First-principles data

compound & space group & case & method & remark & result \\
\hline
Ti3FeCu3ErO12 & R-3 & - & r2SCAN+U & - & modulus of rigidity 119 GPa; E 305 GPa \\
Sr4Ga8Ge15 & I-42m & (111) surface & r2SCAN+rVV10 & may be polar & surface energy γ 1.00 J/m² \\
ZnCu3Mg2 & R-3m & spin-orbit: if heavy & DFT (r2SCAN) & - & phonon-limited resistivity at 300 K along the most conductive direction (r2SCAN, with any spin-orbit correction) 4.10 micro-ohm cm; r2SCAN electrical resistivity anisotropy ratio (max/min, including any SOC correction) 1.30; Ziman resistivity ρe-ph at T = 77 K 0.71 micro-ohm cm; (1/ρ)(dρ/dT) of the phonon-limited resistivity at 300 K in r2SCAN with any SOC correction 0.366 % per K; Drude relaxation time at 300 K (r2SCAN, with any spin-orbit correction) 17.4 fs; ωp (r2SCAN + SOC correction, if any) 7.62 eV \\
alpha-Rh2As & - & (100) face & DFT (r2SCAN) & - & surface energy γ 1.77 J/m² \\
Fe2CoTeSe2 & Pmmn & (001) face & DFT (r2SCAN) & - & IP 4.96 eV \\
ScSi2 & Cmcm & - & DFT (r2SCAN) & - & calculated density 3.33 g/cm^3; formation energy with respect to competing phases 73 meV atom⁻¹; cohesive energy per atom 4.96 eV atom⁻¹; Fermi-level density of states 0.35 per eV per atom \\
IrTa9Sb2 & I4/mmm & - & r2SCAN+rVV10 & - & calculated density 16.09 g/cm^3; formation energy with respect to competing phases 260 meV atom⁻¹; cohesive energy per atom 7.40 eV atom⁻¹; Fermi-level density of states 0.45 per eV per atom \\
CaCo5O10 & C2/c & - & r2SCAN+U & - & modulus of rigidity 49 GPa; E 119 GPa \\
SnMn2Te4 & Pnma & - & r2SCAN+rVV10 & - & largest site-resolved magnetic moment 4.42 Bohr magnetons; Js 0.00 T; energy gain of the FM state over the most stable alternative spin configuration -54 meV per magnetic atom \\
Tl4Ni3PdO14 & R-3m & - & r2SCAN+U & - & modulus of rigidity 96 GPa; E 249 GPa \\
PtLi2Si & F-43m & - & DFT (r2SCAN) & - & V/N 12.6 Å³ per atom \\
PtGa2V2Te7 & P3m1 & - & hybrid DFT (HSE06) & - & calculated band gap Eg 0.63 eV \\
FeMn4 & P213 & - & DFT (r2SCAN) & - & incompressibility 85 GPa \\
Zn2CdGe3As2P4 & I-42d & - & hybrid DFT (HSE06) & - & calculated band gap Eg 1.58 eV \\
Pd6SiSe2 & P-62m & - & DFT (PBEsol) & - & incompressibility 155 GPa \\
FeSb2O4F11 & P1 & - & r2SCAN+U+rVV10 & - & modulus of rigidity 10 GPa; E 24 GPa \\
LaFeF6 & R-3 & - & r2SCAN+U & - & ΔEf -3.51 eV atom⁻¹ \\
Ta2WRe & Fm-3m & - & r2SCAN, from the Fermi surface & - & direction-averaged plasma frequency 6.92 eV \\
ZnCuLaP2 & P3m1 & - & DFT (r2SCAN) & - & net spin moment 0.00 μB/atom \\
Zr3Te4 & R3m & - & r2SCAN+rVV10 & - & largest site-resolved magnetic moment 0.36 Bohr magnetons; Js 0.00 T; absolute value of the spin polarization at EF 0.00 %; energy gain of the FM state over the most stable alternative spin configuration -4 meV per magnetic atom \\
Sn2CdCu4AgTe4Se4 & P-42m & - & isotropic Eliashberg theory in r2SCAN & - & Tc obtained from the isotropic Eliashberg equations with the r²SCAN functional 0.0 K \\
Sn4As2Te & R-3m & - & r2SCAN, for the best-conducting or the mean polarisation & above a zero of ε1 at 0.35 eV that is too damped to count & lowest plasmon excitation energy (polarization-averaged or polarized along the best-conducting direction) 15.21 eV \\
Al7Zn2Cu2Li & P4/mmm & spin-orbit: if heavy & DFT (r2SCAN) & - & r2SCAN resistivity of a square wire of width 8 nm at 300 K, including any spin-orbit correction 10.5 micro-ohm cm \\
LuCsGeO4 & Pna21 & - & r2SCANh & - & V/N 20.7 Å³ per atom \\